Simulation summary

lutetium magnesium gallium oxide LuMgGaO₄ (No. 160) by r2SCAN => formation energy per atom -2.96 eV atom⁻¹